DFT results

When a Ga atom (bonded to 4 O; 3.28 Å from the defect) at an O vacancy holding one H (charge -1; as H on metal; the missing O was bonded to 1 In, 1 Ga and 1 Zn; nearest metals Zn at 1.5 Å, Ga at 2.0 Å, In at 2.8 Å, In at 3.2 Å and Ga at 3.3 Å) in a-InGaZnO4 cooled at a rate of 270 × 10¹² K/s is calculated with r²SCAN (remark: not checked against measurements; a learned potential made the glass; it may ionize in a larger cell; metals trap two of the electrons, and in HSE06 such forms are almost never as stable as charge +1; without the cell's charged background, about 0.2 eV higher per unit of positive charge; with the core hole its sign may differ), the initial-state gallium 1s core-electron binding energy minus its mean value in the film without defects is -0.07 eV and the Ga 1s binding energy shift in the initial-state approximation, relative to the same atom without the defect is 0.07 eV.